Simulation summary

crystal	space group	case	theory	remark	result
Ta4V2C3 (tantalum vanadium carbide)	P3m1, No. 156	Mn at the Ta position (site 3 of 4), 1 out of 16	GGA-PBEsol	doubtful	total spin moment m_s of the cell 1.382 μB
intermetallic MgNbOsGa	F-43m, No. 216	Sc at the Mg position, 1 out of 8	LDA	doubtful	total spin moment m_s of the cell 0.213 μB; largest on-site spin moment 0.054 μB
MgAg2TiS4 (magnesium silver titanium sulfide)	I-4, No. 82	Br at the S position, 1 out of 16	TASK	-	total spin moment m_s of the cell 1 μB; largest on-site spin moment 0.977 μB
2H-ZnSe	-	Re at the Zn position, 1 out of 24	r2SCAN+D3(BJ)	-	total spin moment m_s of the cell 1 μB; largest on-site spin moment 0.523 μB
intermetallic NiAgAl2	P4/mmm, No. 123	Fe at the Ni position, 1 out of 8	GGA-PBEsol	doubtful	total spin moment m_s of the cell 0.332 μB
InCrS3	-	P substituting for S (next to 1 Cr and 2 In) in a sheet, 1 in 12	GGA-PBEsol	-	total spin moment m_s of the cell 11 μB; largest on-site spin moment 2.705 μB
Cs6OTe2	P-3, No. 147	I at the Te position, 1 out of 6	LDA	doubtful: the moment doesn't fit the electron count, so bands are partly filled on this k-mesh	total spin moment m_s of the cell 0.748 μB; largest on-site spin moment 0.004 μB
Ag2RuBr6 (silver ruthenium bromide)	-	neutral Ru monovacancy in a sheet, 36 atoms/cell	r²SCAN	doubtful	total spin moment m_s of the cell 10 μB
orthorhombic LaTaO4	-	Te at the Ta position, 25% Te-doped	r2SCAN+D3(BJ)	-	total spin moment m_s of the cell 1 μB; largest on-site spin moment 0.175 μB
Mg2GeO4	R-3	neutral Mg vacancy (site 1 of 2), 42-atom cell	BEEF-vdW	-	total spin moment m_s of the cell 2 μB; largest on-site spin moment 0.496 μB
pyrochlore Ca2Ta2O7	-	Co at the Ca position, 1 out of 8	PBEsol+SOC	-	total spin moment m_s of the cell 2.998 μB; largest on-site spin moment 2.504 μB; magnitude of the largest atomic orbital magnetic moment 0.208 μB
Ca2MgRuO6 (calcium magnesium ruthenium oxide)	C2/m, No. 12	neutral Ru monovacancy, 40 atoms/cell	HSE	-	total spin moment m_s of the cell 0.000 μB; largest on-site spin moment 0.967 μB
HgMnF6 (mercury manganese fluoride)	R-3, No. 148	neutral Mn monovacancy, 32 atoms/cell	LDA	doubtful: the moment doesn't fit the electron count, so bands are partly filled on this k-mesh	total spin moment m_s of the cell 6.791 μB; largest on-site spin moment 2.645 μB
ordered Zr0.5Ti0.5I2	-	neutral I monovacancy (site 2 of 4) in a sheet, 36 atoms/cell	r²SCAN	-	total spin moment m_s of the cell 1 μB; largest on-site spin moment 1.099 μB
Sc4N2Se3	C2/m, No. 12	neutral Sc monovacancy (11-fold site), 27 atoms/cell	r²SCAN	doubtful	total spin moment m_s of the cell 1.082 μB
ReO2F3	P2_1/c, No. 14	Cl at the O position (site 2 of 2), 1 out of 16	r2SCAN+rVV10	-	total spin moment m_s of the cell 1 μB
orthorhombic CaTiO3	Pnma, No. 62	Sc at the Ca position, 1 out of 8	GGA-PBEsol	doubtful	total spin moment m_s of the cell 0.153 μB; largest on-site spin moment 0.017 μB
ordered Cs0.5Rb0.5Cd0.5Hg0.5Sb	P3m1, No. 156	In at the Hg position, 1 out of 4	r²SCAN	doubtful: the moment doesn't fit the electron count, so bands are partly filled on this k-mesh	total spin moment m_s of the cell 0.561 μB; largest on-site spin moment 0.103 μB
Ca2ScMoO6	C2/m	N substituting for O (4-fold site), 8.33% N	HISS	-	total spin moment m_s of the cell 1 μB; largest on-site spin moment 0.623 μB
Cd2Zn2SeTe3	P3m1	Bi substituting for Te (site 2 of 3), 1 in 12	LDA	doubtful: the moment doesn't fit the electron count, so bands are partly filled on this k-mesh	total spin moment m_s of the cell 0.664 μB; largest on-site spin moment 0.317 μB
SrRuCoO6 (strontium ruthenium cobalt oxide)	P312, No. 149	neutral H in an interstitial position, 27 atoms/cell	TASK	doubtful	total spin moment m_s of the cell 4 μB; largest on-site spin moment 1.489 μB
ordered In0.5Ga0.5MnO3	R3, No. 146	neutral In monovacancy, 40 atoms/cell	r²SCAN	-	total spin moment m_s of the cell 29 μB; largest on-site spin moment 3.543 μB
LiBa2CuP2	P-6m2	Zn substituting for Li, 1 in 4	PBEsol+D3(BJ)	doubtful	total spin moment m_s of the cell 0.000 μB; largest on-site spin moment 0.000 μB
Cs2SrCdCl6 (cesium strontium cadmium chloride)	Fm-3m, No. 225	neutral Cs monovacancy, 30 atoms/cell	GGA-PBEsol	doubtful	total spin moment m_s of the cell 0.127 μB; largest on-site spin moment 0.008 μB